DFT results

When CuAgAl<sub>2</sub>C<sub>2</sub>O<sub>2</sub>Cl<sub>8</sub> (P1) is calculated with optB88-vdW (remark: doubtful: it includes the strain energy of another functional's geometry), the enthalpy of mixing ΔH<sub>mix</sub> from the P-1 end members CuAlCOCl<sub>4</sub> and AgAlCOCl<sub>4</sub> is 3.526 meV atom⁻¹.